Computed values

According to DFT (PBE), HfZrGe2O8 (space group I-4) has a mean electron mass of 0.77 electron masses.
According to AM05, Mg2CdZnO4 (space group Pm) has an energy of formation of -1.91 eV per atom.
According to DFT (PBE), Ho3Ni2P6 (space group I4/mmm) has a lattice constant a of 3.882 Å and a lattice constant c of 26.68 Å.
According to DFT (PBEsol), ordered Ge0.25Si0.75O2 (space group R3m) has an energy of formation of -2.50 eV per atom.
According to DFT (PBEsol), rhombohedral chromium(III) selenide (remark: doubtful) has a density of states within about 0.2 eV of the Fermi level of 0.198 states/eV per atom and a spin polarisation near the Fermi level of 98.77 %.
According to DFT (PBE), an ultrathin sheet of PbFI (+0.75% biaxial strain in its plane) has an ionization potential of 6.60 eV.
At the DFT (PBE) level, CdMnSSe (space group R3m) (remark: not the ground state; doubtful: it includes the strain energy of another functional's geometry) shows an energy of formation of -0.42 eV per atom.
According to GFN1-xTB (tight binding), ordered AlP0.75As0.25 (space group Pmm2) has a volume of 21.4 Å³ per atom.